Computed values

When CsHgGaF6 (P312) (+1.5% shear strain between [11-20] and [1-100]) is calculated with r²SCAN (remark: doubtful: two programs disagree under PBEsol), the orientationally averaged effective hole mass (harmonic average) is 8.952 m0.

We ran r²SCAN on ordered Al<sub>0.5</sub>Ga<sub>0.5</sub>N (P3m1) (+2.4% uniaxial deformation along [11-20]) and found that its orientationally averaged effective hole mass (harmonic average) is 0.623 m0, its strain-induced change in total energy is 5.792 meV/atom and its axial stress under uniaxial loading (tensile positive) is 7.121 GPa.

When SnPbSe<sub>2</sub> (Amm2) is calculated with LDA (remark: doubtful: the gap is so narrow that the bands may be inverted), the orientationally averaged effective hole mass (harmonic average) is 0.074 m0.

We ran BLYP+D3(BJ) on Ga<sub>3</sub>Al<sub>3</sub>S<sub>6</sub>TeSe<sub>2</sub> (Cm) (ε<sub>biax</sub> = +2% in the (001) plane) and found that its orientationally averaged effective hole mass (harmonic average) is 0.866 m0.

When LuLaMgO<sub>4</sub> (Aem2) (pressurized to 4 GPa) is calculated with SCAN (remark: doubtful), the orientationally averaged effective hole mass (harmonic average) is 1.836 m0.

We ran TASK on InAuS<sub>2</sub> (P4<sub>2</sub>/m) (remark: doubtful) and found that its orientationally averaged effective hole mass (harmonic average) is 1.501 m0.

When MgGeAs2 (I-42d) is calculated with GLLB-SC, the orientationally averaged effective hole mass (harmonic average) is 0.215 m0.

When TaLuO<sub>4</sub> (I4<sub>1</sub>/a) is calculated with r²SCAN, the orientationally averaged effective hole mass (harmonic average) is 2.018 m0.